Simulation summary

Formula  System  Theory  Remark  Energy of the initial state relative to the neutral passivated site alone [eV]  Energy of the transition state relative to the neutral passivated site alone [eV]  Energy of the final state relative to the neutral passivated site alone [eV]
As dangling bond (back-bonded to two Ga and one Al) near the Al2O3/As-terminated GaAs(001) interface  1.0 Å into the GaAs from interface 2, the lower As-terminated (001) face of GaAs against Al2O3, total charge 0, reaction: As-H → bare As + H on a nearby anion  r²SCAN  one path at one site in one model; not checked against measurements  0.02  1.83  1.37